Calculations on rock-salt LuS with r²SCAN yield a shear modulus of 50.3 GPa, a Young's modulus of 131 GPa, a Poisson ratio of 0.30, a density of 8.92 g/cm³, a hydrostatic bulk modulus of 111 GPa and a universal anisotropy index of 3.7. Calculations on Mn3Ni3AsP2 (space group P-62m) with r²SCAN yield a shear modulus of 64.7 GPa, a Young's modulus of 167 GPa, a Poisson ratio of 0.29, a density of 7.00 g/cm³, a hydrostatic bulk modulus of 130 GPa and a universal anisotropy index of 0.07. With r²SCAN, we obtain for La6TiGe2S14 (space group P3) a shear modulus of 33.0 GPa, a Young's modulus of 84.4 GPa, a Poisson ratio of 0.28, a density of 4.49 g/cm³, a hydrostatic bulk modulus of 63.6 GPa and a universal anisotropy index of 0.16. Calculations on C8H5F (space group P21) with r2SCAN+rVV10 yield a shear modulus of 3.7 GPa, a Young's modulus of 9.9 GPa, a Poisson ratio of 0.34, a density of 1.38 g/cm³, a hydrostatic bulk modulus of 10.1 GPa and a universal anisotropy index of 2.1. Calculations on Y2Ni2Pd (space group Immm) with r²SCAN yield a shear modulus of 23.2 GPa, a Young's modulus of 64.9 GPa, a Poisson ratio of 0.40, a density of 7.26 g/cm³, a hydrostatic bulk modulus of 104 GPa and a universal anisotropy index of 2.0. With r²SCAN, we obtain for GdRu2B2 (space group Fddd) a shear modulus of 59.0 GPa, a Young's modulus of 160 GPa, a Poisson ratio of 0.36, a density of 8.78 g/cm³, a hydrostatic bulk modulus of 188 GPa and a universal anisotropy index of 0.91. Calculations on Hf6PdSn2 (space group P-62m) with r²SCAN yield a shear modulus of 62.3 GPa, a Young's modulus of 161 GPa, a Poisson ratio of 0.29, a density of 12.3 g/cm³, a hydrostatic bulk modulus of 129 GPa and a universal anisotropy index of 0.72. Calculations on MgFeGeO4 (space group Imma) with r2SCAN+U yield a shear modulus of 85.4 GPa, a Young's modulus of 221 GPa, a Poisson ratio of 0.30, a density of 4.95 g/cm³, a hydrostatic bulk modulus of 181 GPa and a universal anisotropy index of 0.16. Calculations on CrMoS4 (space group P-6m2) with r2SCAN+rVV10 yield a shear modulus of 29.4 GPa, a Young's modulus of 73.3 GPa, a Poisson ratio of 0.25, a density of 4.33 g/cm³, a hydrostatic bulk modulus of 33.5 GPa and a universal anisotropy index of 8.2. With r2SCAN+rVV10, we obtain for CrNb2S6 (space group C2/m) a shear modulus of 22.7 GPa, a Young's modulus of 57.3 GPa, a Poisson ratio of 0.26, a density of 4.01 g/cm³, a hydrostatic bulk modulus of 33.1 GPa and a universal anisotropy index of 8.2. Calculations on Sr4AlP4 (space group P42/nmc) with r2SCAN+rVV10 yield a shear modulus of 26.3 GPa, a Young's modulus of 67.3 GPa, a Poisson ratio of 0.28, a density of 3.41 g/cm³, a hydrostatic bulk modulus of 51.5 GPa and a universal anisotropy index of 0.34. Calculations on YSc3Ir4 (space group P4/mmm) with r²SCAN yield a shear modulus of 60.2 GPa, a Young's modulus of 161 GPa, a Poisson ratio of 0.34, a density of 11.8 g/cm³, a hydrostatic bulk modulus of 168 GPa and a universal anisotropy index of 0.96.